DFT results

At the hybrid DFT (HSE06) level, YRu3AlSn (P6/mmm) shows a theoretical electronic band gap of 0.00 eV.
According to rMS-RPBEl, Ba3FeSb2O6 (P-3m1) has a total magnetic moment per atom of 0.35 μB per atom.
According to TASK, SnS3 (P21/m) (at 1.5 gigapascals) has a median optical transition energy of 2.455 eV.
At the BEEF-vdW level, CaLiGe (P63/mmc) shows a mean atomic volume of 22.1 Å³ per atom.
According to hybrid DFT (HSE06), Y2NiPdAs2 (Pmc21) has a theoretical electronic band gap of 0.00 eV.
According to rMS-RPBEl, ordered TiTaSe3.5Te0.5 (Pm) has a theoretical electronic band gap of 0.00 eV.
According to MS0, Hf3FeIr2 (P4/mmm) has a mean density of states in a window of roughly ±0.2 eV centred on EF of 0.672 states/eV per atom, a spin polarization around the Fermi energy of 28.04 % and a largest atomic spin magnetic moment of 1.242 Bohr magnetons.
At the rev-vdW-DF2 level, Na2La2SbCl5 (I4/mmm) (remark: doubtful: the gap is so narrow that the bands may be crossed or inverted) shows a theoretical minimum vertical band gap of 0.128 eV.
At the DFT (r2SCAN) level, MgCd2Te3 (P3m1) shows a mean atomic volume of 34.7 Å³ per atom.
At the DFT (LDA) level, In4NAs3 (Pmm2) shows a mean density of states in a window of roughly ±0.2 eV centred on EF of 0.046 states/eV per atom.
At the r2SCAN+SOC level, Cs2Ca2H2Cl3F (Cmme) (remark: doubtful) shows a harmonic mean of the directional hole effective masses of 3.142 mₑ.
At the DFT (r2SCAN) level, ordered Al0.5In0.5Bi2Se4 (P2/m) (+2% strain along [100], no Poisson relaxation) shows a mean density of states in a window of roughly ±0.4 eV centred on EF of 0.362 states/eV per atom, an E(ε) − E(0) of 1.817 meV per atom and a uniaxial stress σ (positive in tension) of 0.897 GPa.